A Zn atom (with a share of the trapped electrons; neighbours O at 1.93, 2.04 and 2.06 Å; nearest metal Ga at 2.53 Å; 1.64 Å from the defect) at an O vacancy (charge 0; the missing O was bonded to 1 Ga and 3 Zn; nearest metals Ga at 1.6 Å, Zn at 1.6 Å, Zn at 2.1 Å, Zn at 2.4 Å and Ga at 3.4 Å) in amorphous indium gallium zinc oxide with an atomic ratio of In:Ga:Zn = 1:3:6 was studied in r2SCAN (remark: a learned potential made the glass), where its gain ΔN_s in sphere-integrated s-state occupation, referenced to the same atom in the defect-free system equals 0.06.
the reaction Al(CH3)* + H* → Al* + CH4* on Al-terminated D023-ZrAl3(110) was studied in RPBE//rev-vdW-DF2, where its activation barrier with respect to the separately adsorbed reactants equals 1.92 eV.
Within DD-PBE0 on HSE06 geometries, a native O interstitial neighboring a Hf atom occupying a La lattice site (O(i)–Hf(La)) in hexagonal lanthanum oxide (charge +2, spin 1/2, about C1 symmetry, nucleus: La with 8 O at 2.34 to 3.03 Å, 2.77 Å from the atom with the most spin) is found to have a local spin population from Voronoi analysis of -0.006 electrons.
Within HSE06, Pd on C's site in C (Fd-3m) (charge -2, spin 1, about C3v symmetry, nucleus: Pd with 12 C at 1.88 to 2.56 Å, part of the defect and with the most spin) (remark: transition-metal guests' couplings missed their lab check; the orbital term is left out, and may be large) is found to have a dipolar ¹⁰⁵Pd hyperfine coupling constant T (A∥ = A_iso + 2T) of 21.0 MHz.
Within HSE06-D3(BJ)//r²SCAN+rVV10, the reaction GeH3SiH3(g) → GeH2SiH3* + H* (dissociative adsorption) at neighbouring atoms of two dimers in one row (bare Si and bare Si) on pristine Si(001)(2×1) (2.36 nm² cell) (remark: not checked against measurements) is found to have an energy of adsorption of the unreacted species (exothermic taken as negative) of -0.91 eV, an E(product) − E(separated reactants) of -2.43 eV and a ΔE_rxn relative to the separated reactants, best site found of -2.68 eV.
the TS of the protolysis GeCl3OH(g) + H2O(g) → GeCl2(OH)2(g) + HCl(g) (singlet path) was studied in ωB97X-D3(BJ), where its length of the forming H–Cl bond equals 1.72 angstrom and its BO_Mayer(H–Cl) of the forming bond equals 0.36.
cyclo[C(CH2CH3)CH2CH2CHCH] adsorbed on Rh(100) was studied in rev-vdW-DF2, where its net Bader charge of the adsorbate equals -0.06 e, its ΔΦ (after minus before adsorption) at one adsorbate per 1.16 nm² equals -1.02 eV and its highest-frequency harmonic mode of the adsorbate equals 3027 cm^-1.
The etch step (*N)2SiF2 + H2O(g) → (*N)SiF2(OH) + *NH (H2O breaking the Si-N back bond; once the site has reacted with 1 HF) on (10-10) face of beta-Si3N4 carrying 4.5 NH2 and 4.5 NH groups per square nanometer (1.32 nm² cell) was studied in HSE06-D3(BJ)//r²SCAN+rVV10 (remark: not checked against measurements; other bonds change too), where its product energy relative to the separated reactants at the best site found equals -0.79 eV.